Compound	System	Theory	Al-Sb Wiberg bond order (bond to the leaving group)	Intrinsic atomic orbital charge on the central Al [e]	Intrinsic atomic orbital charge on the leaving Sb [e]
first activated complex formed as HCl splits the aluminum–antimony bond of AlCl2(H2O)-SbH2 (a cluster mimicking AlSb) in aqueous solution	3 further explicit waters, etchant at 1 mol/L, its parts already together, direct path with no adduct; at this point: H transfer	ωB97M-V/SMD//B3LYP-D4	0.79	0.98	0.25